Calculated properties

r2SCAN run on CsPb2Ta3O10 (P4/mmm) finished: enthalpy of formation = -2.6 eV per atom